DFT results

LiCNS [Pnma, no. 62], (010) surface, film thickness 9.1 Å
functional: r2SCAN+D3(BJ)-ATM
E_surf: 0.24 J m-2

Rh-Zn-Ga compound RhZn2Ga [P4/mmm, no. 123]
functional: HSE
density of states within about 0.4 eV of the Fermi energy: 0.310 states/eV per atom

magnesium ruthenium arsenide MgRuAs [Pnma, no. 62], substitutional Sn impurity at the As site (Sn_As), substituted fraction x = 1/8
functional: r²SCAN
lattice parameter a: 6.702 Å
unit cell dimension b: 4.095 Å
unit cell dimension c: 7.212 Å
mean dopant-site bond length (CN = 9): 2.800 Å
volume change per atom: 2.405 %

Ga5AlP5Sb [Pmm2, no. 25]
functional: rSCAN
remark: doubtful: it includes the strain energy of another functional's geometry
formation energy: -0.46 eV/atom

VIr6Rh [P4/mmm], W substituting for V, 1 in 4
functional: MS0
density of states within about 0.4 eV of the Fermi energy: 0.876 states/eV per atom

Ga7AlSiAs7 [P1], close pair
functional: SOGGA
computed largest E_g near the Fermi energy: 0.647 eV
computed E_LUMO − E_HOMO: 0.000 eV

Ti-Au-Al compound Ti3AuAl2 [Cmmm, no. 65], (100) surface, film thickness 7.8 Å
functional: PET-MAD-S 1.6 (machine-learned potential)
E_surf: 1.92 J m-2

Sc3SiSe2 [Immm], (001) surface, 11.5 Å film
functional: MS-PBEl
WF: 2.85 eV

indium gallium antimonide InGaSb2 [I-42d, no. 122], (110) surface, film thickness 8.9 Å
functional: MS-PBEl
electron affinity (EA): 3.83 eV

AgIn3P2Se2 [P-4m2], Tl substituting for In (next to 4 P), 1 in 12
functional: GGA-PBEsol
substitution energy E_sub: 0.84 eV

manganese nickel arsenide MnNi14As [P4/mmm, no. 123], neutral Mn-on-Ni antisite (Mn_Ni) (site 2 of 5), 32-site supercell, all Δμ = 0 relative to the elemental phases
functional: r²SCAN
defect formation energy: -0.81 eV

K3F2Br [Immm, no. 71], (100) surface, film thickness 12.8 Å
functional: rev-vdW-DF2
electron affinity (EA): 1.75 eV

cesium yttrium mercury selenide CsYHgSe3 [Cmcm, no. 63], (110) surface, film thickness 12.2 Å
functional: MS0
remark: doubtful: it includes the strain energy of another functional's geometry
E_surf: 0.30 J m-2

calcium nickel oxide CaNi4O8 [R-3m, no. 166], substitutional S impurity at the Ni site (S_Ni) (site 1 of 2), substituted fraction x = 1/8
functional: HSE12s
net μ_spin per cell: 6 μB
largest on-site spin moment: 1.784 μB

lanthanum copper fluoride LaCu2F6 [C2/m, no. 12], (110) surface, film thickness 11.1 Å
functional: GGA-PBEsol
density of states within about 0.2 eV of the Fermi energy: 0.437 states/eV per atom
spin polarisation near the Fermi level: -100 %
largest on-site spin moment: 0.444 μB

AlB2-type niobium diboride, substitutional Au impurity at the Nb site (Au_Nb), substituted fraction x = 1/8
functional: WC
density of states within about 0.4 eV of the Fermi energy: 0.326 states/eV per atom

Sn2BiSbTe5 [Cm, no. 8], (010) surface, film thickness 12.4 Å
functional: TM
valence band maximum below the vacuum level: 4.49 eV

TaAs [P63/mmc], (10-10) surface, 11.6 Å film
functional: HSE
remark: doubtful: it includes the strain energy of another functional's geometry
E_surf: 1.72 J m-2

Pt2AgS3 [P-3m1]
functional: r²SCAN
elastic stiffness constant C33: 75.73 GPa
elastic stiffness constant C44: 13.11 GPa
ν (Hill average): 0.347
longitudinal acoustic velocity (polycrystalline average): 3.412 km/s
v_t (polycrystal): 1.653 km/s
Debye characteristic temperature from elastic data: 208.2 K

Cu-In compound Cu8In [I4/mmm, no. 139]
functional: GGA-PBEsol
K_0: 150 GPa

Ti-Ta-W compound Ti4Ta4W3 [C2/m, no. 12], (100) surface, film thickness 14.4 Å
functional: r²SCAN
density of states within about 0.2 eV of the Fermi energy: 1.198 states/eV per atom

mercury niobium fluoride Hg2NbF6 [P-31m, no. 162], (10-10) surface, film thickness 13.0 Å
functional: r²SCAN
mean nearest-neighbour (NN) spacing: 2.098 Å
distance between the top and bottom atomic planes of the slab: 11.64 Å
shortest interatomic distance d_min: 1.901 Å

Ruddlesden-Popper Sr2TiO4 [I4/mmm], Bi substituting for Sr, 1 in 10
functional: GGA-PBEsol
remark: doubtful
net μ_spin per cell: 0.123 μB
largest on-site spin moment: 0.023 μB

magnesium indium aluminum telluride MgInAlTe4 [I-4, no. 82], substitutional Hf impurity at the In site (Hf_In), substituted fraction x = 1/5
functional: HSE
remark: doubtful: it includes the strain energy of another functional's geometry
substitution energy E_sub: 0.44 eV